Calculated properties

PBEsol gives MgSe (P42/mnm) (+1.6% biaxial strain in the (100) plane, other dimensions held) a calculated band gap of 2.37 eV. As measured, unstrained MgSe (zinc blende, F-43m) has a band gap of 4.05 eV (300 K). PBEsol gives As₃Ga₅PSb (Imm2) a calculated band gap of 0.27 eV. HLE17 gives Ca₄Mg₂SSe₅ (C2/m) a calculated band gap of 3.09 eV. PBEsol gives Ca₄GaSb (P4/mmm) a calculated band gap of 0.00 eV. HSE12s gives Pd5Sn (C2/m) (-3% biaxial strain in the (010) plane) a calculated band gap of 0.00 eV. HSE06 predicts that Ag2LiRhH6 (Fm-3m) has a calculated band gap of 3.16 eV. r2SCAN+SOC gives Cs4PdPtH4 (Cmmm) a calculated band gap of 1.34 eV. vdW-DF-cx predicts that BaCdLa₂O₅ (Immm) (on the lattice of BaMgLa2O5) has a calculated band gap of 1.40 eV. DSH gives Br₆CsGeSc (P312) a calculated band gap of 5.46 eV. HSE06 predicts that AlCo₂Fe (Fm3̄m) (-3% biaxial strain in the (001) plane, other dimensions held) has a calculated band gap of 0.00 eV. HSE06 gives Sr₄Te₃ (R3̄m) (at 2 GPa) a calculated band gap of 0.00 eV. DD-RSH-CAM predicts that AlInO₃ (R3c) has a calculated band gap of 5.33 eV.